Formula & Theory & Result \\
\hline
a (10-14) grain boundary in Ru with C in hole 1 and C in hole 2 and S for its tight atom & r2SCAN (our DFT code, on a learned potential's structure, mesh ang: 32) & average segregation energy per defect -1.39 eV; grain boundary energy -0.524 J/m² \\
a Σ11(113) grain boundary in Mo, second form, with C in hole 2 & PET-MAD (a learned potential) & average segregation energy per defect -1.76 eV; grain boundary energy 1.52 J/m²; excess free volume 0.239 angstrom \\
Ru (101̄1) grain boundary with O at interstitial site 1 and C at interstitial site 2 & PET-MAD (a learned potential) & average segregation energy per defect -0.703 eV; grain boundary energy -1.31 J/m²; excess free volume 1.03 angstrom \\
a Σ3 twist (110) grain boundary in Mo with S in hole 1 and its roomy atom taken out and its tight atom taken out & r2SCAN (our DFT code, relaxing) & average segregation energy per defect -1.88 eV; excess free volume 1.07 angstrom; specific resistance AR 1.127 fΩ m² \\
O-segregated Σ11(113) GB of Cu (4× cell, interstitial position 1) & PET-MAD (a learned potential) & average segregation energy per defect -0.695 eV; grain boundary energy 0.0804 J/m²; excess free volume 0.267 angstrom \\
Mo Σ3(112) GB + V_Mo (tight site) & PET-MAD (a learned potential) & average segregation energy per defect -2.64 eV; grain boundary energy 0.602 J/m²; excess free volume 0.0373 angstrom \\
Σ5(310) grain boundary in Mo with O at interstitial site 1, C at interstitial site 3 and substitutional O at the tight site & PET-MAD (a learned potential) & average segregation energy per defect -2.15 eV; excess free volume 1.29 angstrom \\
Σ13(510) grain boundary in copper with interstitial sulfur at site 1 and the host atoms at the roomy site and the compressed site removed & r²SCAN & average segregation energy per defect -0.873 eV; excess free volume 1.10 angstrom; specific resistance AR 0.5737 fΩ m² \\
(202̄1) grain boundary in ruthenium with oxygen occupying interstices 1 and 3 and replacing the host atom at the spacious site & PET-MAD (a learned potential) & average segregation energy per defect -1.34 eV; grain boundary energy -1.85 J/m²; excess free volume 1.31 angstrom \\
Ru (112̄4) GB with a vacancy at the compressed site & r²SCAN & average segregation energy per defect -2.14 eV; grain boundary energy 2.27 J/m²; excess free volume 0.347 angstrom; specific resistance AR 0.7496 fΩ m² \\
(101̄3) grain boundary in ruthenium with carbon occupying interstice 1 and replacing the host atom at the spacious site & PET-MAD (a learned potential) & average segregation energy per defect 0.113 eV; excess free volume 0.765 angstrom \\
Σ27(115) grain boundary in Cu with C at both interstitial site 1 and the loose substitutional site (2-fold supercell) & PET-MAD (a learned potential) & average segregation energy per defect -0.768 eV; grain boundary energy 0.0364 J/m²; excess free volume 0.798 angstrom \\
Mo Σ5(310) GB + P_i (site 1) + Cl_Mo (loose site) & PET-MAD (a learned potential, grain ang: 16, relaxed ang: 12) & average segregation energy per defect -1.74 eV; grain boundary energy -1.91 J/m²; excess free volume 1.82 angstrom \\
a Σ3(111) grain boundary in Cu with B for its roomy atom & r2SCAN (our DFT code, relaxing) & average segregation energy per defect -0.48 eV; grain boundary energy -1.37 J/m²; excess free volume 1.04 angstrom; specific resistance AR 0.5112 fΩ m² \\
a Σ5(210) grain boundary in Ir with P for its tight atom & PET-MAD (a learned potential) & average segregation energy per defect -0.926 eV; grain boundary energy 0.502 J/m²; excess free volume 1.06 angstrom \\
Cu Σ19(331) GB (2× supercell) with co-segregated C (interstitial site 1) and S (small-volume substitutional site) & r²SCAN & average segregation energy per defect -0.611 eV; excess free volume 0.911 angstrom; specific resistance AR 1.030 fΩ m² \\
Rh Σ11(113) GB with F substituted at its most open site & PET-MAD (a learned potential) & average segregation energy per defect -1.43 eV; grain boundary energy -1.49 J/m²; excess free volume 0.982 angstrom \\
a (20-21) grain boundary in Ru with O in hole 1 and H in hole 3 and Cl for its roomy atom & PET-MAD (a learned potential, grain ang: 16, relaxed ang: 12) & average segregation energy per defect -0.985 eV; excess free volume 1.09 angstrom \\
(112̄3) Ru GB with S solute in interstitial void 1 & PET-MAD (a learned potential) & average segregation energy per defect -1.28 eV; grain boundary energy 0.883 J/m²; excess free volume 0.636 angstrom \\
Σ3(112) grain boundary in Mo with S at interstitial site 1 and C at interstitial site 2, in a 2-fold supercell & PET-MAD (a learned potential) & average segregation energy per defect -0.608 eV; grain boundary energy -0.214 J/m²; excess free volume 0.871 angstrom \\
Rh Σ11(113) GB + B_i (site 1) + H_i (site 2) & PET-MAD (a learned potential, grain ang: 16, relaxed ang: 12) & average segregation energy per defect -0.404 eV; grain boundary energy -0.652 J/m²; excess free volume 0.680 angstrom \\
Σ11(113) Rh grain boundary with Si segregated to interstitial site 1 & r2SCAN (VASP, on a learned potential's structure, mesh ang: 32) & average segregation energy per defect -0.347 eV; grain boundary energy 0.0162 J/m² \\
Σ13(320) GB in Mo with O_i (site 1) + O_i (site 2) & PET-MAD (a learned potential) & average segregation energy per defect -2.10 eV; grain boundary energy -0.188 J/m²; excess free volume 0.416 angstrom \\
a Σ11(113) grain boundary in Cu with Si in hole 2 & PET-MAD (a learned potential) & average segregation energy per defect 0.133 eV; grain boundary energy 0.544 J/m²; excess free volume 1.23 angstrom \\
a Σ17(530) grain boundary in W with S in hole 1 and Cl for its tight atom & r2SCAN (our DFT code, relaxing) & average segregation energy per defect -3.15 eV; grain boundary energy -0.667 J/m²; excess free volume 1.40 angstrom \\
a Σ7(123) grain boundary in W with O in hole 1 & PET-MAD (a learned potential) & average segregation energy per defect -3.49 eV; excess free volume 0.417 angstrom \\
S-decorated Σ3(112) boundary in W (interstitial position 1, 4× supercell) & PET-MAD (a learned potential) & average segregation energy per defect 0.434 eV; excess free volume 0.301 angstrom \\
co-doped Σ19(116) Rh grain boundary (H in interstice 1, S in interstice 3, H replacing Rh at the open site, P replacing Rh at the compact site) & r2SCAN (our DFT code, on a learned potential's structure, mesh ang: 45) & average segregation energy per defect -0.655 eV; grain boundary energy 0.536 J/m² \\
Σ3(112) GB of Rh with S_i at site 1 and Cl_i at site 3 & r²SCAN & average segregation energy per defect -1.34 eV; grain boundary energy -1.47 J/m²; excess free volume 2.70 angstrom; specific resistance AR 1.127 fΩ m² \\
a Σ7(123) grain boundary in W with C in hole 1 & r2SCAN (our DFT code, relaxing) & average segregation energy per defect -2.13 eV; excess free volume 0.430 angstrom; specific resistance AR 1.940 fΩ m² \\
a Σ11(113) grain boundary in Co with P for its tight atom & PET-OMATPES (a learned potential) & average segregation energy per defect -0.457 eV; grain boundary energy -0.134 J/m²; excess free volume 0.962 angstrom \\
a Σ5(210) grain boundary in Co with O in hole 1 & PET-OMATPES (a learned potential) & average segregation energy per defect -1.16 eV; grain boundary energy 0.145 J/m²; excess free volume 0.631 angstrom \\